Calculated properties

* CoIn2TiO6 (R3), +0.75% isotropic strain within the (0001) plane: DFT (PBEsol) magnetic moment 0.30 μB per atom
* TiAg (Fd-3m): DFT (r2SCAN) magnetic moment 0.94 μB per atom